Simulation summary

According to r2SCAN+rVV10, the reaction SiHCl3(g) → SiCl3* + H* (dissociative adsorption) at two bonded surface atoms (bare Ge and bare Ge) on otherwise H-covered Ge(110) (1.36 nm² cell) (remark: this method missed its lab check on barriers) has a surface reaction barrier from the adsorbed reactant, E_act of 0.86 eV, a relative energy of the transition state (zero = separated reactants) of 0.47 eV, a barrier for the reverse reaction of 2.07 eV and an overall activation energy, largest rise from any state to a later one of 0.86 eV. At the PBE0-D3(BJ) level, the gas-phase reaction Ge(NMe2)2 → GeH(NMe2) + MeN=CH2 (remark: not checked against measurements) shows an enthalpy of activation at 298 K (one step) of 150.3 kJ/mol and a STS − S_reactants at 298 K and 1 bar, single step of 7 J/(mol K). According to ωB97X-D3(BJ), gaseous Mo(PF3)⁻ (quartet, anion of: (trifluorophosphine)molybdenum) (remark: a ground state's spin is unsure) has a molybdenum–phosphorus distance of 2.222 Å. According to HSE06 on r2SCAN geometries, an O atom (bonded to 4 In at 2.11 to 2.20 Å) in amorphous phase of InGaZnO4 (3 K/ps quench) (pristine, quenched model 4) (remark: such values missed their lab check; a learned potential made the glass) has a ¹⁷O quadrupolar coupling constant C_Q of -1.46 MHz. At the PBEsol on r2SCAN+rVV10 geometries level, a metal-ferroelectric-metal stack of (001)-oriented P4mm PbTiO3 and Pt(001) electrodes at zero bias (17 cation planes thick, ending in TiO2, fcc Pt strained to fit the film, abrupt single-domain model) (remark: not checked against measurements; a band edge may be pinned at the Fermi level) shows an electric field in the film perpendicular to the interfaces (positive in the polarisation direction) of -1.4 MV/cm. At the RPBE//rev-vdW-DF2 level, the reaction Ir(CH2CHCHCH2)Cp(g) + 1/2 H2(g) → Ir(s) + CpH(g) + CH2CHCHCH2(g) (remark: this method missed its lab check, putting depositions too far uphill) shows a ΔE_rxn (electronic) of -0.65 eV, a free energy of reaction, ΔGr, at 200 °C and a partial pressure of 1 bar for each gas of -1.20 eV, a free energy of reaction, ΔGr, at 300 °C and a partial pressure of 1 bar for each gas of -1.32 eV and a free energy of reaction, ΔGr, at 400 °C and a partial pressure of 1 bar for each gas of -1.44 eV. According to r2SCAN on HSE06 geometries, the O-vacancy pair (O_N–V_Al) in wurtzite aluminum nitride (charge 0, spin 1, about Cs symmetry, nucleus: Al with 4 N at 1.83 to 1.92 Å, 4.54 Å from the atom with the most spin) has a ²⁷Al nuclear quadrupole coupling constant (NQCC) of -5.71 MHz and a Voronoi atomic spin population ρ of 0.002 electrons. According to hybrid DFT (HSE06), a C substitutional on Ga (C_Ga) in GaAl7N8 in #8 (ordered alloy, chemical potentials referenced to the elemental phases) (remark: not checked against measurements) has a ΔHf (EF = E_VBM + Eg/2) of 4.91 eV, a preferred defect charge q with the electron chemical potential at mid-gap of 1 e, a ΔEf(q = +1) with the Fermi energy at the VBM of 2.29 eV, a ΔEf(q = 0) with the Fermi energy at the VBM of 6.16 eV and a ΔEf(q = -1) with the Fermi energy at the VBM of 10.08 eV. According to ωB97X-D3(BJ), TS(RuOF4 + H2 → RuH(OH)F4, gas-phase addition) (on the singlet surface) (remark: spin-contaminated) has a hydrogen–hydrogen separation in the breaking bond of 1.08 Å, a Mayer bond order of the scissile H–H bond of 0.32, an interatomic distance R(Ru-H) of the incipient bond of 1.70 Å, a Mayer bond order (MBO) of the Ru–H bond being formed of 0.65, an interatomic distance R(H-O) of the incipient bond of 1.23 Å and a Mayer bond order (MBO) of the H–O bond being formed of 0.41. At the PBE0-D3(BJ)/SMD//B3LYP-D4 level, the aqueous reaction Si(OH)3-OH + HCl (Si-O bond cleavage) (3 additional explicit water molecules, 1 M preassociated etchant, associative pathway) (remark: this method missed its lab check; the change with temperature is unreliable) shows a per-bond log10 TST rate (rate in s⁻¹) for 1 M preassociated etchant at T = 80 °C of -0.1. According to LAK on r2SCAN geometries, an O atom (bonded to 3 Ga; 2.92 Å from the defect) at an O vacancy (charge 0; the missing O was bonded to 3 Ga; nearest metals Ga at 1.6 Å, Ga at 1.8 Å, Ga at 2.4 Å, Zn at 2.7 Å and Ga at 3.5 Å) in amorphous In-Ga-Zn-O (In:Ga:Zn = 1:2:1) (remark: such values missed their lab check; a learned potential made the glass) has a ¹⁷O quadrupolar coupling constant C_Q of 4.96 MHz. According to LAK on r2SCAN geometries, a Zn atom (bonded to 4 O; 3.79 Å from the defect) at an O vacancy holding one H (charge -1; as H on metal; the missing O was bonded to 1 In, 1 Ga and 1 Zn; nearest metals Zn at 1.8 Å, In at 2.3 Å, Ga at 2.8 Å, Zn at 3.2 Å and Ga at 3.5 Å) in amorphous In-Ga-Zn oxide (In:Ga:Zn = 1:3:2) (remark: such values missed their lab check; a learned potential made the glass; metals trap two of the electrons, and in HSE06 such forms are almost never as stable as charge +1; includes a lasting rearrangement of the glass) has a ⁶⁷Zn NMR quadrupolar coupling parameter C_Q of -20.3 MHz. According to RPBE//rev-vdW-DF2, the surface reaction Rh(C2H5)(PF3)2_ads → Rh(C2H4)(PF3)2_ads + H_ads on RhAl(110), Al/Rh termination has a forward barrier Ea,fwd, referenced to the adsorbed reactant of 0.91 eV. According to B2GP-PLYP-D3(BJ)//ωB97X-D3(BJ), the gas-phase dissociative ionization e⁻ + Me2SO → CH3SO + CH3⁺ + 2 e⁻ (parent molecule: dimethyl sulfoxide) (remark: not checked against measurements) has a thermochemical threshold at 0 K of 11.93 eV. At the hybrid DFT (HSE06) level, adjacent Se vacancies in the same plane of free-standing monolayer 1T-PtSe2 (remark: depends on the cell's size; a hybrid suits the metal reservoir poorly; not checked against measurements) shows a neutral defect formation energy relative to bulk Se of 4.24 eV, a formation energy at q = 0 under platinum-rich conditions of 2.69 eV and a formation energy at q = 0 under selenium-rich conditions of 4.24 eV. At the a collision-limit estimate on r2SCAN-D4//PBE0-D3(BJ) level, the gas-phase reaction ZrCl3(OSiMe3) → ZrCl3 + OSiMe3 (remark: not checked against measurements) shows a log₁₀ of the upper-bound high-pressure-limit rate coefficient in s⁻¹ at 200 °C of -40.7, a log₁₀ of the upper-bound high-pressure-limit rate coefficient in s⁻¹ at 300 °C of -30.2 and a log₁₀ of the upper-bound high-pressure-limit rate coefficient in s⁻¹ at 400 °C of -22.9. At the HSE06 ΔSCF on r2SCAN geometries level, an O atom (neighbours Zn at 1.95 Å (which has 4 O), Zn at 2.03 Å (4 O), Zn at 2.10 Å (4 O), In at 2.12 Å (4 O); 2.12 Å from the defect) at an O vacancy (charge +2; the missing O was bonded to 2 In and 2 Zn; nearest metals Zn at 2.0 Å, Zn at 2.4 Å, In at 2.4 Å, In at 2.7 Å and Zn at 3.0 Å) in amorphous In-Ga-Zn oxide (In:Ga:Zn = 5:1:6) (remark: not checked against measurements; a learned potential made the glass; without the cell's charged background, about 0.2 eV higher per unit of positive charge) shows an O 1s core-level binding energy shift relative to the O average in the defect-free film of 0.39 eV. At the r2SCAN (VASP) level, Cu3Au-type PtCu3 (remark: not checked against measurements) shows an areal ballistic conductance for transport normal to the (001) plane of 0.822 ×10¹⁵ S/m², an areal ballistic conductance for transport normal to the (110) plane of 0.884 ×10¹⁵ S/m², an areal ballistic conductance for transport normal to the (111) plane of 0.876 ×10¹⁵ S/m² and a ⟨G/A⟩ in the ballistic limit, averaged over all plane normals of 0.878 ×10¹⁵ S/m². At the ωB97M-V//ωB97X-D3(BJ) level, AlH3(PH3)⁺ → H⁺ + AlH2(PH3) in the gas phase (remark: not checked against measurements) shows a fragmentation energy at 0 K of 8.03 eV. According to ωB97M-V//ωB97X-D3(BJ), the gas-phase dissociative ionization e⁻ + GaMe2(OEt) → GaMe2⁺ + OEt + 2 e⁻ (remark: not checked against measurements; a structure keeps a stray imaginary mode) has a thermochemical threshold at 0 K of 9.89 eV. At the DFT (r2SCAN) level, Re segregated at the Σ5 (210)[001] symmetric tilt grain boundary in bcc Mo (Mo substitutional site, 1.1 Å off the boundary plane, 1 solute/0.89 nm²) (remark: this method missed its lab check) shows an E_seg vs. substitutional solute in bulk Mo (E_seg < 0: segregation favored) of -0.31 eV. According to r2SCAN+rVV10, a surface O atom (bonded to Si, and to C of the adsorbate; 1.8 Å below the adsorbate-free surface's top heavy atom) beside reacted CO (inserted into a surface Si-O bond) on dehydrated a-SiO2 (strained, exposed Si sites, 1.4 free OH nm⁻²) (areal coverage of 0.69 per square nanometer) (remark: one small patch, and a learned potential made the glass; the surface is metastable, as it has a lower form; other products may be lower) has a bond distance R(O–Si) of 1.64 Å and a substrate–adsorbate bond distance d(O–C) of 1.40 Å. At the DFT (r2SCAN) level, H at an interstitial site (H_i) in wurtzite beryllium oxide in #186 (charge -1, C3v symmetry, local vibrational mode: the highest of 2, 2-fold degenerate) shows a kinetic energy distribution (KED) fraction for the H atom in the defect of 0.97. At the PBEsol on r2SCAN+rVV10 geometries level, tetragonal BaTiO3, 180° DW, (100) wall plane, V_Ba at the wall (a, b lattice-matched to SrTiO3, defect charge -2 e, position (0, 0, 0) in fractions of the non-polar parent unit cell, 1 defect/65 Å² of domain wall) (remark: not checked against measurements; uncorrected for its images' field, which can attract the wall) shows a defect–domain-wall binding energy (positive = attractive) of 0.014 eV and an abs(ΔE) between the two domains of 0.000 eV. According to B3LYP-D4/C-PCM with no outer waters, aqueous-phase [Pd(OH)5(H2O)]− (six-coordinate octahedral, total spin 0) has a maximum harmonic vibrational wavenumber of 3777 cm^-1. According to r2SCAN ΔSCF on r2SCAN+rVV10 geometries, an S atom (bonded to H and C, and to Zr of the surface; donating an H bond to O) of intact adsorbed EtSH on hydroxylated monoclinic ZrO2(-111) surface (4.5 bridging OH/nm²) (areal coverage of 0.75 per square nanometer) (remark: its lab check passed, but had no case like this; at best metastable, as a reacted form is lower) has a S 2p3/2 BE (vs. E_vac of the adsorbate-free surface, one-point calibration to experiment) of 168.15 eV. According to HSE06-D3//r2SCAN+rVV10, iPrOH adsorbed on amorphous HfO2 with 6.7 OH per nm² (coverage 0.84 per nm², intact) (remark: not checked against measurements; one small patch, and a learned potential made the glass) has an energy of adsorption, negative when adsorption is favorable of -1.26 eV. According to DFT (r2SCAN), Ga segregated at the Σ5 (310)[001] symmetric tilt grain boundary in fcc Ag (site of lowest segregation energy, one solute atom per 1.07 nm²) has a distance from the Ga solute to the nearest Ag atom of 2.55 Å, an atoms-in-molecules (AIM) charge of the Ga solute atom of 0.28 e and a V_Vor(Ga solute) of 17.3 Å³. At the PBE0-D3(BJ)//ωB97X-D3(BJ) level, the gas-phase dissociative ionization e⁻ + GeF4(NHMe2) → GeF3(NHMe2)⁺ + F + 2 e⁻ (remark: not checked against measurements) shows a thermochemical threshold at 0 K of 11.64 eV. At the scalar-relativistic ωB97M-V level, the barium–osmium neutral-atom pair in isolation (lowest potential curve found, separated-atom asymptote set to zero) (remark: not checked against measurements; lacks spin-orbit coupling, which matters here) shows an interaction energy at a separation of 2 Å of 0.221 eV and an interaction energy at a separation of 2.2 Å of -1.278 eV. According to r2SCAN+rVV10, Si(111), with one H on each top Si atom, after adsorbing 10.4 H per nm² (1.15 nm² cell) (remark: a rebuilt layer, which a real surface needn't reach; this method missed its lab check on level shifts) has a vacuum-level shift ΔE_vac from the unmodified surface, with the slab-interior potential as reference of -0.03 eV. At the ωB97M-V//ωB97X-D3(BJ) level, the gas-phase ion-pair formation e⁻ + BCl2(NHtBu) → BCl(NHtBu)⁺ + Cl⁻ + e⁻ (remark: not checked against measurements) shows a thermochemical threshold at 0 K of 7.73 eV.